* B₆O₁₈Pb₈Zn [R3̄, No. 148]: r²SCAN 1D u_rms(Pb) at 0 K 0.038 Å, 1D u_rms(Zn) at 0 K 0.044 Å, 1D u_rms(B) at 0 K 0.056 Å, 1D u_rms(O) at 0 K 0.066 Å
* Co10Ge3O16 [R-3m]: r2SCAN+U 1D u_rms(Co) at 0 K 0.040 Å, 1D u_rms(Ge) at 0 K 0.033 Å, 1D u_rms(O) at 0 K 0.053 Å
* CdIn₂Se₄ [P4̄2m, No. 111]: r2SCAN+rVV10 1D u_rms(Cd) at 0 K 0.047 Å, 1D u_rms(In) at 0 K 0.043 Å, 1D u_rms(Se) at 0 K 0.046 Å
* CaPtIn2 [Cmcm]: r²SCAN 1D u_rms(Ca) at 0 K 0.055 Å, 1D u_rms(Pt) at 0 K 0.033 Å, 1D u_rms(In) at 0 K 0.039 Å
* Nd4N2Te3 [Pnma]: r2SCAN+rVV10 1D u_rms(Nd) at 0 K 0.036 Å, 1D u_rms(N) at 0 K 0.056 Å, 1D u_rms(Te) at 0 K 0.040 Å
* liebenbergite (Ni₂O₄Si): r2SCAN+U 1D u_rms(Ni) at 0 K 0.039 Å, 1D u_rms(Si) at 0 K 0.040 Å, 1D u_rms(O) at 0 K 0.052 Å
* BaEr2Se4 [Pnma]: r2SCAN+rVV10 1D u_rms(Ba) at 0 K 0.039 Å, 1D u_rms(Er) at 0 K 0.035 Å, 1D u_rms(Se) at 0 K 0.042 Å
* B20 NiSi: r²SCAN 1D u_rms(Ni) at 0 K 0.043 Å, 1D u_rms(Si) at 0 K 0.048 Å
* Ca2HfSnN4 [P2/m]: r²SCAN 1D u_rms(Ca) at 0 K 0.044 Å, 1D u_rms(Hf) at 0 K 0.029 Å, 1D u_rms(Sn) at 0 K 0.032 Å, 1D u_rms(N) at 0 K 0.054 Å
* double perovskite HoNaNiO₆W: r2SCAN+U 1D u_rms(Na) at 0 K 0.064 Å, 1D u_rms(Ho) at 0 K 0.030 Å, 1D u_rms(Ni) at 0 K 0.038 Å, 1D u_rms(W) at 0 K 0.026 Å, 1D u_rms(O) at 0 K 0.054 Å
* CaO₃Zr [R3̄, No. 148]: r²SCAN 1D u_rms(Ca) at 0 K 0.046 Å, 1D u_rms(Zr) at 0 K 0.033 Å, 1D u_rms(O) at 0 K 0.056 Å
* ordered Ba₀.₅Ca₀.₅MgGe [P3̄m1, No. 164]: r²SCAN 1D u_rms(Ba) at 0 K 0.043 Å, 1D u_rms(Ca) at 0 K 0.058 Å, 1D u_rms(Mg) at 0 K 0.066 Å, 1D u_rms(Ge) at 0 K 0.047 Å
* IrMn₃ [P6₃/mmc, No. 194]: r²SCAN 1D u_rms(Mn) at 0 K 0.042 Å, 1D u_rms(Ir) at 0 K 0.030 Å
* Ga₄MnSe₈Zn [C2, No. 5]: r2SCAN+rVV10 1D u_rms(Zn) at 0 K 0.049 Å, 1D u_rms(Mn) at 0 K 0.050 Å, 1D u_rms(Ga) at 0 K 0.044 Å, 1D u_rms(Se) at 0 K 0.044 Å
* ordered Cd₀.₅Zn₀.₅SnSb₂ [I4̄, No. 82]: r2SCAN+rVV10 1D u_rms(Cd) at 0 K 0.047 Å, 1D u_rms(Zn) at 0 K 0.051 Å, 1D u_rms(Sn) at 0 K 0.041 Å, 1D u_rms(Sb) at 0 K 0.041 Å
* K₃O₈P₂Tm [P2₁/m, No. 11]: r²SCAN 1D u_rms(K) at 0 K 0.057 Å, 1D u_rms(Tm) at 0 K 0.032 Å, 1D u_rms(P) at 0 K 0.040 Å, 1D u_rms(O) at 0 K 0.061 Å
* Bi₄O₁₂Ti₃ [Pc, No. 7]: r²SCAN 1D u_rms(Bi) at 0 K 0.034 Å, 1D u_rms(Ti) at 0 K 0.039 Å, 1D u_rms(O) at 0 K 0.060 Å
* Li₃S₃Sb [Pna2₁, No. 33]: r²SCAN 1D u_rms(Li) at 0 K 0.101 Å, 1D u_rms(Sb) at 0 K 0.042 Å, 1D u_rms(S) at 0 K 0.058 Å
* O₄SrTl₂ [Pnma, No. 62]: r²SCAN 1D u_rms(Tl) at 0 K 0.031 Å, 1D u_rms(Sr) at 0 K 0.040 Å, 1D u_rms(O) at 0 K 0.061 Å
* Na₄O₅U [I4/m, No. 87]: r²SCAN 1D u_rms(Na) at 0 K 0.063 Å, 1D u_rms(U) at 0 K 0.027 Å, 1D u_rms(O) at 0 K 0.059 Å
* BaMnS₅Y₂ [I4/mcm, No. 140]: r²SCAN 1D u_rms(Ba) at 0 K 0.042 Å, 1D u_rms(Y) at 0 K 0.042 Å, 1D u_rms(Mn) at 0 K 0.047 Å, 1D u_rms(S) at 0 K 0.057 Å
* SbScSe₃ [P2₁/m, No. 11]: r2SCAN+rVV10 1D u_rms(Sc) at 0 K 0.048 Å, 1D u_rms(Sb) at 0 K 0.041 Å, 1D u_rms(Se) at 0 K 0.044 Å
* pyrochlore Lu₂Mn₂O₇: r2SCAN+U 1D u_rms(Lu) at 0 K 0.032 Å, 1D u_rms(Mn) at 0 K 0.033 Å, 1D u_rms(O) at 0 K 0.052 Å
* glaserite-type Cs₁.₅Na₀.₅MoO₄: r²SCAN 1D u_rms(Cs) at 0 K 0.049 Å, 1D u_rms(Na) at 0 K 0.076 Å, 1D u_rms(Mo) at 0 K 0.043 Å, 1D u_rms(O) at 0 K 0.078 Å